DFT results

DFT-LDA gives WMoCSi (P3m1) an average DOS within approximately ±0.4 eV of the Fermi level of 0.430 states/eV per atom. DFT (PBE) predicts that HfTiPdZn (P4mm) (1/1 SL) has an average DOS within approximately ±0.4 eV of the Fermi level of 0.927 states/eV per atom. SCAN predicts that Y3SiGeF (Pmm2) (1/1 SL) has an average DOS within approximately ±0.4 eV of the Fermi level of 0.608 states/eV per atom. DFT (PBEsol) predicts that AgPt (P4/mmm) (1/1 SL) (remark: doubtful) has an average DOS within approximately ±0.4 eV of the Fermi level of 0.693 states/eV per atom.